Computed values

* Fe4CoGa2 (R-3m), (0001) surface, 17.4 Å film: HSE06 (remark: doubtful) work function φ 3.93 eV
* kotulskite (PdTe) (P63/mmc), (11-20) surface, 10.4 Å film: r2SCAN+rVV10 work function φ 4.77 eV
* Pt2Mg5 (C2/c), (001) facet, 11.2 Å film: r2SCAN work function φ 3.86 eV
* RbMo3Se3 (P63/m), (0001) surface, 11.2 Å film: r2SCAN+D3(BJ)-ATM work function φ 4.35 eV
* MoP, (110) film, about 8 Å thick, with N for the outermost P: HSE06 work function φ 3.90 eV
* Ba3Mg4La (P4/mmm), (110) surface, 14.6 Å film: r2SCAN+D3(BJ)-ATM work function φ 2.61 eV
* GaPd8Te2 (P-1), (010) facet, 12.0 Å film: PBEsol work function φ 4.65 eV
* RuS, neutral S vacancy in a sheet, 36-atom cell: r2SCAN+SOC work function φ 4.98 eV
* TiSe2 (R-3m), sheet, 2 layers: N12 (remark: doubtful) work function φ 5.11 eV
* Mo2WTa (Immm), (010) facet, 9.0 Å film: LDA work function φ 4.89 eV
* Hf2Ge (I4/mcm), (101) surface, 6.1 Å film: HSE06 work function φ 3.38 eV
* Au3V (P4/nmm), (101) facet, 9.1 Å film: PBEsol work function φ 4.90 eV
* Ti5Ga3 (I4/mcm), (101) surface, 4.4 Å film: HSE06 work function φ 3.90 eV
* AgPd6Mn2 (C2/m), (001) facet, 7.8 Å film: r2SCAN+rVV10 (remark: not the ground state) work function φ 4.78 eV
* Cu2RhMg3 (P-3m1), (10-10) facet, 3.8 Å film: HSE06 (remark: doubtful) work function φ 3.44 eV
* Ti2CAs (R-3m), (11-20) facet, 6.3 Å film: PBEsol work function φ 4.25 eV